Calculated properties

## SiH2I adsorbed on Si-terminated tetragonal MoSi2(112)
rev-vdW-DF2 results
d_min(Si_ads-Si_surf): 2.35 Å
silicon–hydrogen bond length in the adsorbate: 1.50 Å
silicon–iodine bond length in the adsorbate: 2.49 Å

## SiH3SiH2 on Cp-covered NiSi(111) (mixed Ni/Si termination, initially 1.9 Cp ligands per nm²), in-plane cell area 1.54 nm²
rev-vdW-DF2 results
d_min(Si_ads-Si_surf): 2.36 Å
length of the longest Si-H bond within the adsorbed species: 1.51 Å
Si–Si bond length in the adsorbate: 2.35 Å